m-HfO$_{2}$, -1.5% biaxial strain in the (100) plane
functional: HSE06@PBE
calculated band gap: 5.78 eV
expt.: unstrained HfO2 (monoclinic, P21/c): band gap 5.8 eV